Computed values

crystal	space group	method	hole eff. mass (b direction) [m0]	effective mass of holes at 2° to the bc-plane normal [m0]	effective mass of holes at 2° to the c-axis [m0]
CsRbAsH	No. 8	r2SCAN+rVV10	0.53	2.3	9.7